First-principles data

* Ag3VO4 (C2/c): DFT-HSE06 calculated smallest direct gap 2.45 eV
* Ag₄O₃ (I4₁/amd, tetragonal): DFT-HSE06 calculated smallest direct gap 1.34 eV, density ρ 7.00 g/cm^3, ΔE vs. competing phases 107 meV/atom
* PbMg₂GeP₄ (I4̄, tetragonal): DFT-HSE06 calculated smallest direct gap 1.72 eV
* InMg₂BiN₄ (Pmn2₁, orthorhombic): DFT-HSE06 calculated smallest direct gap 1.42 eV, density ρ 6.13 g/cm^3, ΔE vs. competing phases 302 meV/atom
* Cu₂S (P4₃2₁2, tetragonal): B3LYP calculated smallest direct gap 1.75 eV, density ρ 5.49 g/cm^3, ΔE vs. competing phases 82 meV/atom; vs experimental value: density 5.93 g/cm³ (tetragonal, quenched high-pressure form, specific gravity); Cu2S (γ): smallest direct gap 1.83 eV (film, 300 K, transmission and reflection)
* Cd₂MgS₃ (Cmc2₁, orthorhombic): DFT-HSE06 calculated smallest direct gap 2.94 eV
* Y₆TeO₁₂ (R3̄, rhombohedral): DFT-HSE06 calculated smallest direct gap 4.97 eV, bandgap calculated with spin–orbit coupling (SOC) 4.81 eV
* anticotunnite Na₂S: DFT-HSE06 calculated smallest direct gap 3.14 eV
* CdAs₂ (I4₁22, tetragonal): DFT-HSE06 calculated smallest direct gap 1.49 eV
* Mg₂Si₅N₈ (Cc, monoclinic): DFT-HSE06 calculated smallest direct gap 4.78 eV
* MoMgN₂ (P6₃/mmc, hexagonal): HSEsol calculated smallest direct gap 2.45 eV, density ρ 6.58 g/cm^3, ΔE vs. competing phases -275 meV/atom
* GaZn₂AgS₄ (I4̄, tetragonal): DFT-HSE06 calculated smallest direct gap 2.49 eV